Simulation summary

crystal, space group, method, remark, θ_D from the mean sound velocity [K]
ordered AgI0.25Cl0.75, Pm-3m, PET-OMAD-S (machine-learned potential), -, 149.0
ordered GaP0.4Sb0.6, Imm2, PET-MAD-S 1.6 (machine-learned potential), -, 302.7
Ca3EuSn8, P-3m1, PET-OMat-S (machine-learned potential), -, 173.1
Hf4AuZn, Cmmm, GGA-PBEsol, -, 258.3
GaAsO4, I-4, r2SCAN meta-GGA, -, 271.2
CsCa2TaO5, Immm, GGA-PBEsol, -, 429.6
BaLaZn3In, P3m1, MACE-MPA-0 (machine-learned potential), -, 207.8
In3Al2As5, I-4m2, r2SCAN meta-GGA, -, 295.4
Cd2Mg5O7, R3m, r2SCAN meta-GGA, -, 420.3
MnPtBr6, R-3, GGA-PBEsol, not the ground state, 194.2
TaW2S4, C2/m, HSE06 hybrid DFT, -, 403.4
Ba2ZnO2Br2, C2/m, HSE06 hybrid DFT, -, 204.2
GeSi4C, Cm, PET-OMAD-S (machine-learned potential), -, 582.5
V2In3, C2/m, HSE06 hybrid DFT, -, 287.7
ordered Ca2AsCl0.5I0.5, R-3m, HSE06 hybrid DFT, -, 253.7
ordered Cs0.5Rb0.5Cu2VS4, Pm, LC-ωPBE, -, 209.3
ScInAl2O6, P-3m1, GGA-PBEsol, -, 676.8
RbCd2BO3Cl2, R32, GGA-PBEsol, -, 185.5
CaCd2ZnTe4, I-4, GGA-PBEsol, -, 137.6
Ta3In, P4/mmm, HSE06 hybrid DFT, -, 305.1
ordered Ga0.25Al0.75As, Pm, PET-OMAD-S (machine-learned potential), -, 343.7
Ga2STe2, Imm2, GGA-PBEsol, -, 205.6
CuGaGe, F-43m, GGA-PBEsol, -, 253.4
YInOSe2, P4/nmm, GGA-PBEsol, -, 283.9
ordered Mg0.25Hg0.125Zn0.625Se, P3m1, GGA-PBEsol, -, 231.4
ordered AlP0.8As0.2, Imm2, PET-OMat-S+D3(BJ) (machine-learned potential), -, 494.2
ordered In0.5Ga0.5P0.25Sb0.75, Cm, GGA-PBEsol, -, 242.6
ordered Sc1.5In0.5YN3, P3m1, GGA-PBEsol, -, 663.5
MgCu2SiO3Se, Cm, GGA-PBEsol, -, 289.4
CuTlI4, I-4, GGA-PBEsol, -, 97.46
ordered Mg0.25Cd0.5Zn0.25S, R3m, GAM, -, 271.0
TaGeAs, I4mm, GGA-PBEsol, -, 407.5